## SiH$_2$/(2×2)-O/Ru(0001) with a quarter monolayer of hcp-site O, coverage 0.99 per nm², intact
rev-vdW-DF2 results
remark: a bond of the surface opens
shortest bond from adsorbate Si to surface Ru: 2.41 Å